Computed values

r2SCAN on r2SCAN+rVV10 geometries gives the reaction Si-H + H2S → Si-SH + H2 of one molecule with one Si-H bond in hydrogenated amorphous silicon carbonitride (SiCN:H) with 39% H (modelled as Si36N22C28H54) (at one 1.49 Å bond picked as typical, with the attacked Si bonded to H at 1.49, N at 1.73, N at 1.78 and C at 1.95 Å, and the leaving H to 1 Si) (remark: not checked against measurements; the glass is a bond-switching model) a relative energy ΔE of the reactant complex (free gas + empty glass = 0) of -0.19 eV.

rev-vdW-DF2 on r2SCAN+rVV10 geometries predicts that the reaction Si-O + H2O → Si-OH + H-O of one molecule with one Si-O bond in amorphous Si2N2O network (single site chosen for a low-energy transition state: bond length 1.63 Å, Si under attack with 3 O and 1 N neighbors, departing O with 2 Si neighbors and a bond angle of 122°) (remark: not checked against measurements; a learned potential made the glass) has a relative energy ΔE of the reactant complex (free gas + empty glass = 0) of -0.60 eV.

PBE0-D3(BJ) on r2SCAN+rVV10 geometries predicts that the reaction Si-CH3 + CH3OH → Si-OCH3 + CH4 of one molecule with one Si-CH3 bond in methyl-terminated OSG (SiCOH) with Me/Si ≈ 0.67 (Si27C18O45H54 cell) (one typical bond, r = 1.83 Å, θ(Si–C–X) = 109°/111°/112°, nearest neighbors of attacked Si: 3 O and 1 C, of leaving C: 3 H and 1 Si) (remark: not checked against measurements; the glass is a bond-switching model) has a relative energy ΔE of the reactant complex (free gas + empty glass = 0) of -0.39 eV.

PBE0-D3(BJ) on r2SCAN+rVV10 geometries predicts that the reaction Si-O + H2O → Si-OH + H-O of one molecule with one Si-O bond in PSG with a 1:8 P:Si atomic ratio (modeled as Si32P4O74) (one bond selected for low product energy, r = 1.65 Å, CN(attacked Si) = 4 O, CN(leaving O) = 1 P + 1 Si, angle at the leaving atom 130°) (remark: not checked against measurements; the glass is a bond-switching model) has a relative energy ΔE of the reactant complex (free gas + empty glass = 0) of -0.39 eV.

r2SCAN+rVV10 predicts that the reaction Si-O + H2O → Si-OH + H-O of one molecule with one Si-O bond in amorphous Al2SiO5 network (for one 1.61 Å Si–O bond chosen for a low-energy transition state, attacked Si bonded to 4 O, leaving O bonded to 1 Si and 1 Al with a bond angle of 122°) (remark: not checked against measurements; a learned potential made the glass; other bonds change too; the search is unsure in glasses with a metal) has a relative energy ΔE of the reactant complex (free gas + empty glass = 0) of -0.77 eV.

r2SCAN on r2SCAN+rVV10 geometries predicts that the reaction Si-H + HF → Si-F + H2 of one molecule with one Si-H bond in amorphous hydrogenated silicon carbonitride (a-SiCN:H) containing 21 at.% hydrogen (Si46N32C26H28 model) (for a single site chosen for its low-energy transition state, bond length 1.47 Å, the Si under attack bound to 1 H, 2 N and 1 C and the departing H to 1 Si) (remark: not checked against measurements; the glass is a bond-switching model; this glass's gap and easiest reactions may be those of defects) has a relative energy ΔE of the reactant complex (free gas + empty glass = 0) of -0.01 eV.

rev-vdW-DF2 on r2SCAN+rVV10 geometries gives the reaction Si-Si + H2 → Si-H + H-Si of one molecule with one Si-Si bond in a-Si:H (10% H, H12Si108 cell) (attack on Si bonded to 4 Si at one representative 2.36 Å bond, displacing Si bonded to 4 Si at 88°, 102° and 111° to the breaking bond) (remark: not checked against measurements; a learned potential made the glass; some cells of the glass have a lower form) a relative energy ΔE of the reactant complex (free gas + empty glass = 0) of 0.43 eV.

r2SCAN on r2SCAN+rVV10 geometries predicts that the reaction Si-O + HCl → Si-Cl + H-O of one molecule with one Si-O bond in amorphous SiO2 network (for one 1.63 Å Si–O bond chosen for its low-energy transition state, attacked Si coordinated by 4 O, leaving O by 2 Si, Si–O–Si angle 122°) (remark: not checked against measurements; a learned potential made the glass) has a relative energy ΔE of the reactant complex (free gas + empty glass = 0) of -0.23 eV.

r2SCAN+rVV10 predicts that the reaction Si-F + NH3 → Si-NH2 + HF of one molecule with one Si-F bond in FSG (SiOF) with 7 at.% F (modeled as Si36F8O68) (for a single 1.58 Å bond judged typical, the attacked silicon binding fluorine at 1.58 Å and three oxygen atoms at 1.61, 1.61 and 1.61 Å, the leaving fluorine binding 1 Si) (remark: not checked against measurements; the glass is a bond-switching model) has a relative energy ΔE of the reactant complex (free gas + empty glass = 0) of -0.55 eV.

r2SCAN on r2SCAN+rVV10 geometries gives the reaction Si-N + HF → Si-F + H-N of one molecule with one Si-N bond in amorphous SiOCN with 11% H (modelled as Si40O40N18C10H14) (at one 1.75 Å bond picked for a low product, with the attacked Si bonded to 2 O and 2 N, and the leaving N to 3 Si at angles of 125° and 126° to the bond) (remark: not checked against measurements; the glass is a bond-switching model) a relative energy ΔE of the reactant complex (free gas + empty glass = 0) of -0.34 eV.

PBE0-D3(BJ) on r2SCAN+rVV10 geometries gives the reaction C=C + H2O → C(OH)-CH of one molecule with one C=C bond in hydrogenated amorphous carbon (a-C:H) with 36% H (modelled as C96H54) (at one 1.35 Å bond picked for a low transition state, with the attacked C bonded to 3 C, and the double bond's other C to 3 C at angles of 109° and 115° to the bond) (remark: not checked against measurements; the glass is a bond-switching model) a relative energy ΔE of the reactant complex (free gas + empty glass = 0) of -0.16 eV.

PBE0-D3(BJ) on r2SCAN+rVV10 geometries predicts that the reaction Si-Si + H2 → Si-H + H-Si of one molecule with one Si-Si bond in hydrogenated amorphous silicon carbide (a-SiC:H, 42 at.% H, Si40C44H60 cell) (one typical site, d(Si–Si) = 2.41 Å, attacked Si bound to 3 C + 1 Si, leaving Si to 3 C + 1 Si, ∠(attacked–leaving–neighbor) = 100°, 104°, 118°) (remark: not checked against measurements; the glass is a bond-switching model; other bonds change too; the molecule is no longer intact at the start) has a relative energy ΔE of the reactant complex (free gas + empty glass = 0) of 1.66 eV.